Compound & Space group & Case & Theory & Magnetic moment [μB/atom] \\
\hline
Tm$_2$Pd$_2$In & P4/mbm, #127 & - & DFT-PBEsol & 0.54 \\
RhCo & I41/amd & (110) surface, 9.0 Å film & EV93 & 1.43 \\